compound	space group	case	theory	remark	net magnetization [μ_B/atom]
FeCo2Ni9	P4/mmm	at 8 GPa	PBEsol+SOC	-	0.94
W3VS6Se2	P3m1, #156	at a pressure of 1 GPa	DFT-LDA	-	0.05
Nd2CuO4	I4/mmm, #139	at a pressure of 4.5 GPa	GGA-PBEsol	-	0.80
Ba3Ni2O5	Cmmm, #65	-	GGA-PBEsol	-	0.08
Fe5Pt3	I4/mmm, #139	cell parameters taken from Fe5Co3	GGA-PBEsol	-	1.64
TiCoPtAl	F-43m, #216	uniaxial [001] strain of +2.4%	r2SCAN+rVV10	-	0.50
Sr3NiAs2O9	P-3m1, #164	-	r2SCAN-L	-	0.13
Pd4Ni4Pt	I4/mmm, #139	-	EV93	-	0.54
weberite-type Gd3NbO7	C2221, #20	at a pressure of 15 GPa	TM	-	1.91
Ti2Cu3	I4/mmm	+1% biaxial strain in the (001) plane	HSE	doubtful: the k-mesh, or the interpolation on it, may be too coarse	0.31
Li2NiIn	F-43m, #216	cell parameters taken from Li2PtIn	vdW-DF-cx	-	0.00
EuCo4P3	P4/mmm, #123	-	HSE	-	0.86
FePd2Ni	P2/m, #10	-	r²SCAN	-	1.14
Mg2V3O8	C2/m, #12	(001) plane strained biaxially by +1.5%	r²SCAN	-	0.08
BaReF6	R-3m	-	HSE	-	0.38
Hf2Zr2CrN5	Immm, #71	ferromagnetic order	HSE	-	0.30
ScMnGe	Pnma, #62	-	r²SCAN	not the ground state	1.19
B19 TiAu	Pmma, #51	uniaxial [010] strain of +1.5%, laterally clamped	TASK	-	0.77
FeAgO4	I-4, #82	(100) plane strained biaxially by -0.8%	GGA-PBEsol	-	0.16
Sc3Co2Al4	P-6, #174	(0001)-layered antiferromagnetic order	DFT-LDA	-	0.05
CuFeF4	Pbcn	-	PBE+U	-	0.00
Mn4VFeSi2N2	I422, #97	-	GGA-PBEsol	doubtful	0.25
PuIn3	Pm-3m, #221	-	r²SCAN	-	0.00
VClBr3	Pmn21	at 0.5 GPa	HSE06+D3(BJ)	-	0.20